Na2KCsTe2 (P4mm) was studied in mBEEF, where its cell volume per atom equals 38.2 Å³/atom. Co3Ni5 (P2/m) was studied in HSE06 (remark: doubtful: the cell isn't fully relaxed), where its net magnetic moment μ equals 1.32 μB/atom. ZnAuZr2 (Pmm2) was studied in HSE06, where its mean density of states in a window of roughly ±0.2 eV centred on EF equals 0.721 states/eV per atom and its Fermi velocity averaged over the Fermi surface equals 3.453 10⁵ m/s. Within r2SCAN, VMnInBr6 (P312) is found to have a C13 of 11.81 GPa, a C33 of 22.08 GPa, a C44 of 11.07 GPa, a highest spin magnetic moment among all atomic sites of 4.540 Bohr magnetons, a Hill-averaged Poisson ratio of 0.269 and a longitudinal sound velocity vl (polycrystalline) of 2.849 km s⁻¹. Within PBEsol+U, CrZnF6 (R-3) (+2.4% axial strain in the [0001] direction) is found to have a computed band gap of 1.35 eV. Within r²SCAN+rVV10, W4Se5Te3 (P3m1) (+2% axial strain in the [1-100] direction) is found to have a computed band gap of 0.41 eV. Within PBEsol+DMFT, NbO (niobium(II) oxide) (R-3m) is found to have a max. long-lived d moment (PM state) of 0.098 Bohr magnetons, a largest instantaneous d-shell magnetic moment of 1.524 Bohr magnetons and a mass enhancement factor of 1.124. TaLaSr2O6 (R-3) was studied in r2SCAN, where its cell volume per atom equals 15.2 Å³/atom.